DFT results

CoTiO3 (space group R-3) / optB86b-vdW (remark: in its own antiferromagnetic order) / magnetic moment per atom: 0.0 μB per atom